FeGa2Al6(10-10) surface (No. 189) (t_film = 12.1 Å) was studied in MS-B86bl, where its magnetic moment equals 0.1 μ_B/atom.